Calculated properties

| Compound | Symmetry | System | Theory | Theoretical energy band gap [eV] |
|---|---|---|---|---|
| GaZn8Ni6(10-11) slab | R-3 | 11.1 Å film | HSE06 | 0.00 |